Simulation summary

## Ca2MgS3 (P-3m1)
GGA-PBEsol results
volume: 20.6 Å³/atom

## BFeTa (P-62m), (10-10) face, slab thickness = 5.1 Å
PBEsol+SOC results
density of states within about 0.2 eV of the Fermi level: 0.791 states/eV per atom
largest spin moment on one atom: 1.279 μB
largest orbital moment on one atom, in size: 0.058 μB